Computed values

| Crystal | Symmetry | System | Functional | Remark | Result |
|---|---|---|---|---|---|
| InSbTe3 | P2/m | - | r2SCAN+D3(BJ) | - | lattice constant a 7.354 Å; lattice constant b 4.248 Å; lattice constant c 10.50 Å; density 6.449 g/cm³; mean distance to the nearest neighbour 2.968 Å; β of the conventional cell 103.5 ° |
| NiAs-type AlAs | P63/mmc | Sb substituting for As, 1 in 18 | r²SCAN | doubtful | density of states within about 0.4 eV of the Fermi level 0.185 states/eV per atom |
| Ga2S2Te | R-3m, No. 166 | - | LDA | - | density of states within about 0.2 eV of the Fermi level 0.247 states/eV per atom; shear modulus (Hill average) 19.82 GPa; Young's modulus (Hill average) 52.31 GPa; elastic constant C11 129.0 GPa; elastic constant C12 53.28 GPa; elastic constant C13 24.87 GPa |
| Fe8Co2Ni5Pt | C2/m, No. 12 | far pair | PBEsol | doubtful: the cell, or its vacuum, may be too small for this result | interaction energy of the pair (negative for attraction) -0.010 eV |